Formula	Case	Functional	Remark	Barrier to hop into a neighbouring Ti vacancy [eV]
amorphous Ti<sub>35</sub>Al<sub>15</sub>N<sub>50</sub> with one Ti atom replaced by Pt	mean over sites	RPBE on r2SCAN geometries	not checked against measurements; a learned potential made the glass; sites were chosen for an easy hop of the host's atom	1.05
amorphous TiB<sub>2</sub> with one Ti atom replaced by W	mean over sites	RPBE on r2SCAN geometries	not checked against measurements; a learned potential made the glass; sites were chosen for an easy hop of the host's atom	2.56